When Hf<sub>4</sub>NiGaN<sub>2</sub> [P-6m2] (constrained to the Hf<sub>4</sub>ZnGaN<sub>2</sub> lattice) is calculated with mBEEF (remark: doubtful: the cell isn't fully relaxed), the theoretical bandgap energy is 0.0 eV.
When MgMnCoPt [F-43m] (on the lattice of MgMnRhPt) is calculated with DFT (PBEsol), the Debye temperature Θ<sub>D</sub> from the average sound velocity is 312.1 K.
When C<sub>14</sub>H<sub>14</sub>N<sub>4</sub>O<sub>6</sub> [P-1] (+3% uniaxial strain parallel to [100]) is calculated with r2SCAN+D3(BJ), the mean transverse normal strain is -0.813 %.
When LuCoPb [P63/mmc] is calculated with DFT (PBEsol), the DOS near E<sub>F</sub> (about ±0.2 eV) is 0.637 states/eV per atom.